| formula | symmetry | functional | result |
|---|---|---|---|
| Ga3AsTe3 | Cm, #8 | r²SCAN+rVV10 | elastic constant (C11) 94.3 GPa; elastic constant (C12) 12.9 GPa; elastic constant (C13) 22.2 GPa; elastic constant (C22) 94.7 GPa; elastic constant (C23) 25.3 GPa; elastic constant (C33) 78.5 GPa |
| CoCl2·2H2O | C2/m, #12 | GW (G0W0@r²SCAN) | calculated band gap 4.39 eV |
| Sr2W2N5 | C2/m | DFT-r2SCAN | elastic constant (C11) 155 GPa; elastic constant (C12) 127 GPa; elastic constant (C13) 55.3 GPa; elastic constant (C22) 251 GPa; elastic constant (C23) 106 GPa; elastic constant (C33) 156 GPa |
| Sc3PdSn3 | C2/m | DFT-r2SCAN | absorption of a small sphere in water (400 to 700 nm) 16 μm²/μm³; absorption of a small sphere in water (700 to 1350 nm) 6.6 μm²/μm³ |
| Ba2Ru2As2N | C2/m | DFT-r2SCAN | electrons per atom (filled shells, As 4p) 3.9; band centre from the Fermi level (filled shells, As 4p) -3.61 eV; electrons per atom (filled shells, N 2p) 4.0; band centre from the Fermi level (filled shells, N 2p) -5.01 eV |
| Sc8IrPd2 | C2/m, #12 | DFT-r2SCAN | interband ε2 (3 eV) 9.8; interband ε2 (5 eV) 8.8 |
| WPd6Zn | P4/mmm, #123 | DFT-r2SCAN | shear modulus 86.2 GPa; Young's modulus 226 GPa; Poisson ratio 0.31; density 12.5 g/cm³; hydrostatic bulk modulus 199 GPa; universal anisotropy index 0.40 |
| NbV4Ni4P4 | I4/m, #87 | DFT-r2SCAN | elastic constant (C11) 360 GPa; elastic constant (C12) 128 GPa; elastic constant (C13) 145 GPa; elastic constant (C33) 339 GPa; elastic constant (C44) 119 GPa; elastic constant (C66) 107 GPa |
| TiMnCo2Ir2In2 | P-4m2 | DFT-r2SCAN | elastic constant (C11) 282 GPa; elastic constant (C12) 79.9 GPa; elastic constant (C13) 150 GPa; elastic constant (C33) 226 GPa; elastic constant (C44) 106 GPa; elastic constant (C66) 35.8 GPa |
| V12Sn3Sb | Pmmm | DFT-r2SCAN | net magnetic moment 0.00 μB per atom |
| Sc6ZnGa5 | Cmmm | DFT-r2SCAN | mean Bader basin volume (Sc) 12.2 Å³; mean Bader basin volume (Zn) 22.3 Å³; mean Bader basin volume (Ga) 25.4 Å³ |
| La3Cu2 | P4/mbm, #127 | DFT-r2SCAN | states at the Fermi level per eV per atom of its element (La 5d) 1.34; states at the Fermi level per eV per atom of its element (La 4f) 0.13; states at the Fermi level per eV per atom of its element (Cu 3d) 0.094 |